Computed values

Calculations on substitutional S in diamond cubic Si (most stable geometry for each charge state) with HSE06 yield a change in formation energy at a hydrostatic volume change of -1.5% (charge 0) of -15 meV, a change in formation energy at a hydrostatic volume change of +1.5% (charge 0) of 10 meV, a change in formation energy at -2% biaxial strain in the (001) plane (charge 0) of -90 meV, a change in formation energy at +2% biaxial strain in the (001) plane (charge 0) of -47 meV, a change in formation energy at -1% strain under uniaxial stress along [110] (charge 0) of -20 meV and a change in formation energy at +1% strain under uniaxial stress along [110] (charge 0) of -16 meV.
Calculations on Mg incorporated on the Ga sublattice in β-Ga<sub>2</sub>O<sub>3</sub> (C2/m) (most stable geometry for each charge state) with HSE06 (remark: the supercell may bias an open shell's anisotropy; not checked against measurements) yield a change in formation energy at a hydrostatic volume change of -1.5% (charge +1, Fermi level at the valence band top) of 95 meV, a change in formation energy at a hydrostatic volume change of +1.5% (charge +1, Fermi level at the valence band top) of -98 meV, a change in formation energy at -2% biaxial strain in the (001) plane (charge +1, Fermi level at the valence band top) of 267 meV, a change in formation energy at +2% biaxial strain in the (001) plane (charge +1, Fermi level at the valence band top) of -221 meV, a change in formation energy at -1% strain under uniaxial stress along [100] (charge +1, Fermi level at the valence band top) of 57 meV and a change in formation energy at +1% strain under uniaxial stress along [100] (charge +1, Fermi level at the valence band top) of -57 meV.
Calculations on a pair made of N incorporated on the O sublattice and Ti incorporated on the Hf sublattice in monoclinic HfO<sub>2</sub> (P2<sub>1</sub>/c) (most stable geometry for each charge state) with HSE06 (remark: not checked against measurements) yield a change in formation energy at a hydrostatic volume change of -1.5% (charge +3, Fermi level at the valence band top) of -6 meV, a change in formation energy at a hydrostatic volume change of +1.5% (charge +3, Fermi level at the valence band top) of -39 meV, a change in formation energy at -2% biaxial strain in the (001) plane (charge +3, Fermi level at the valence band top) of -244 meV, a change in formation energy at +2% biaxial strain in the (001) plane (charge +3, Fermi level at the valence band top) of -22 meV, a change in formation energy at -1% strain under uniaxial stress along [100] (charge +3, Fermi level at the valence band top) of -44 meV and a change in formation energy at +1% strain under uniaxial stress along [100] (charge +3, Fermi level at the valence band top) of 34 meV.
Calculations on a pair made of Al incorporated on the Ga sublattice and F in an interstitial position in wurtzite GaN (P6<sub>3</sub>mc) (most stable geometry for each charge state) with HSE06 (remark: not checked against measurements) yield a change in formation energy at a hydrostatic volume change of -1.5% (charge -1, Fermi level at the valence band top) of 117 meV, a change in formation energy at a hydrostatic volume change of +1.5% (charge -1, Fermi level at the valence band top) of -114 meV, a change in formation energy at -2% biaxial strain in the (001) plane (charge -1, Fermi level at the valence band top) of 155 meV, a change in formation energy at +2% biaxial strain in the (001) plane (charge -1, Fermi level at the valence band top) of -298 meV, a change in formation energy at -1% strain under uniaxial stress along [100] in the most favourable orientation (charge -1, Fermi level at the valence band top) of -16 meV and a change in formation energy at +1% strain under uniaxial stress along [100] in the most favourable orientation (charge -1, Fermi level at the valence band top) of -73 meV.
With HSE06, we obtain for interstitial Rh in 4H-SiC (P63mc) (in its lowest form at each charge) (remark: not checked against measurements) a change in formation energy at a hydrostatic volume change of -1.5% (charge 0) of 393 meV, a change in formation energy at a hydrostatic volume change of +1.5% (charge 0) of -378 meV, a change in formation energy at -2% biaxial strain in the (001) plane (charge 0) of 1024 meV, a change in formation energy at +2% biaxial strain in the (001) plane (charge 0) of -976 meV, a change in formation energy at -1% strain under uniaxial stress along [100] in the most favourable orientation (charge 0) of 154 meV and a change in formation energy at +1% strain under uniaxial stress along [100] in the most favourable orientation (charge 0) of -220 meV.
With HSE06, we obtain for N incorporated on the As sublattice in zinc-blende GaAs (F-43m) (most stable geometry for each charge state) a change in formation energy at a hydrostatic volume change of -1.5% (charge 0) of -210 meV, a change in formation energy at a hydrostatic volume change of +1.5% (charge 0) of 201 meV, a change in formation energy at -2% biaxial strain in the (001) plane (charge 0) of -331 meV, a change in formation energy at +2% biaxial strain in the (001) plane (charge 0) of 299 meV, a change in formation energy at -1% strain under uniaxial stress along [110] (charge 0) of -79 meV and a change in formation energy at +1% strain under uniaxial stress along [110] (charge 0) of 75 meV.
Calculations on a pair made of Ge incorporated on the Al sublattice and O incorporated on the N sublattice in wurtzite AlN (P6<sub>3</sub>mc) (most stable geometry for each charge state) with HSE06 (remark: the pair may not be bound; not checked against measurements) yield a change in formation energy at a hydrostatic volume change of -1.5% (charge +2, Fermi level at the valence band top) of 21 meV, a change in formation energy at a hydrostatic volume change of +1.5% (charge +2, Fermi level at the valence band top) of -20 meV, a change in formation energy at -2% biaxial strain in the (001) plane (charge +2, Fermi level at the valence band top) of -326 meV, a change in formation energy at +2% biaxial strain in the (001) plane (charge +2, Fermi level at the valence band top) of 331 meV, a change in formation energy at -1% strain under uniaxial stress along [100] in the most favourable orientation (charge +2, Fermi level at the valence band top) of -67 meV and a change in formation energy at +1% strain under uniaxial stress along [100] in the most favourable orientation (charge +2, Fermi level at the valence band top) of 64 meV.
Calculations on Ge incorporated on the La sublattice in hexagonal La<sub>2</sub>O<sub>3</sub> (most stable geometry for each charge state) with HSE06 (remark: not checked against measurements) yield a change in formation energy at a hydrostatic volume change of -1.5% (charge +1, Fermi level at the valence band top) of 4 meV, a change in formation energy at a hydrostatic volume change of +1.5% (charge +1, Fermi level at the valence band top) of -22 meV, a change in formation energy at -2% biaxial strain in the (001) plane (charge +1, Fermi level at the valence band top) of -433 meV, a change in formation energy at +2% biaxial strain in the (001) plane (charge +1, Fermi level at the valence band top) of 358 meV, a change in formation energy at -1% strain under uniaxial stress along [100] in the most favourable orientation (charge +1, Fermi level at the valence band top) of -3 meV and a change in formation energy at +1% strain under uniaxial stress along [100] in the most favourable orientation (charge +1, Fermi level at the valence band top) of 43 meV.
With HSE06, we obtain for a pair made of substitutional Al and substitutional O in cubic diamond (C) (most stable geometry for each charge state) a change in formation energy at a hydrostatic volume change of -1.5% (charge 0) of 513 meV, a change in formation energy at a hydrostatic volume change of +1.5% (charge 0) of -504 meV, a change in formation energy at -2% biaxial strain in the (001) plane in the most favourable orientation (charge 0) of 905 meV, a change in formation energy at +2% biaxial strain in the (001) plane in the most favourable orientation (charge 0) of -1329 meV, a change in formation energy at -1% strain under uniaxial stress along [110] in the most favourable orientation (charge 0) of 217 meV and a change in formation energy at +1% strain under uniaxial stress along [110] in the most favourable orientation (charge 0) of -428 meV.